DFT results

We ran r2SCAN shifted to the HSE06 gap + spin-orbit coupling on Y3Au3Bi4 (I-43d, cubic) and found that its refractive index at long wavelengths is 5.35, its electronic permittivity is 28.6, its refractive index at 589 nm is 4.64, its onset of direct absorption at 1 per μm is 0.78 eV, its theoretical onset above band gap is 0.22 eV and its onset of direct absorption at 10 per μm is 0.99 eV.
When Tl2CoMnCl6 (P-1, triclinic) is calculated with r2SCAN+U shifted to the HSE06 gap, the refractive index at long wavelengths is 1.98, the electronic permittivity is 3.92, the refractive index at 589 nm is 2.03, the birefringence at long wavelengths is 0.007, the birefringence at 589 nm is 0.008 and the Abbe number is 27.
We ran r2SCAN+U shifted to the HSE06 gap on SrGd2Co2O7 (P21, monoclinic) and found that its refractive index at long wavelengths is 2.50, its electronic permittivity is 6.27, its refractive index at 589 nm is 3.55, its birefringence at long wavelengths is 0.220, its birefringence at 589 nm is 1.343 and its onset of direct absorption at 1 per μm is 1.94 eV.
When Ca4PrO(BO3)3 (Cm, monoclinic) is calculated with r2SCAN shifted to the HSE06 gap, the refractive index at long wavelengths is 1.72, the electronic permittivity is 2.96, the refractive index at 589 nm is 1.74, the birefringence at long wavelengths is 0.028, the birefringence at 589 nm is 0.029 and the Abbe number is 56.
We ran r2SCAN shifted to the HSE06 gap on BaCuBe2F8 (C2/m, monoclinic) and found that its refractive index at long wavelengths is 1.40, its electronic permittivity is 1.96, its refractive index at 589 nm is 1.41, its birefringence at long wavelengths is 0.015, its birefringence at 589 nm is 0.016 and its Abbe number is 120.
When RaNbF6 (C2/m, monoclinic) is calculated with r2SCAN shifted to the HSE06 gap, the refractive index at long wavelengths is 1.57, the electronic permittivity is 2.47, the refractive index at 589 nm is 1.58, the birefringence at long wavelengths is 0.031, the birefringence at 589 nm is 0.031 and the onset of direct absorption at 1 per μm is 6.51 eV.
We ran r2SCAN+rVV10 shifted to the HSE06 gap on Ba4SeCl6 (Imm2, orthorhombic) and found that its refractive index at long wavelengths is 1.87, its electronic permittivity is 3.51, its refractive index at 589 nm is 1.92, its birefringence at long wavelengths is 0.030, its birefringence at 589 nm is 0.034 and its Abbe number is 28.
When CaAs2O6 (P63/mcm, hexagonal) is calculated with r2SCAN shifted to the HSE06 gap, the refractive index at long wavelengths is 1.80, the electronic permittivity is 3.25, the refractive index at 589 nm is 1.82, the birefringence at long wavelengths is 0.049, the birefringence at 589 nm is 0.052 and the Abbe number is 58. When CaAs2O6 (P-31m) is measured, the refractive index is 1.635 (at 589 nm, greatest principal value).